| crystal | space group | case | theory | substitution energy E_sub [eV] |
|---|---|---|---|---|
| KAcCl4 | P4/mmm | Cs substituting for K, 1 in 4 | PBEsol | 0.08 |
| L12 CrPt3 | Pm-3m | Ni(Pt) center, on 1 of 24 sublattice sites | PET-OMat-S (machine-learned potential) | 0.17 |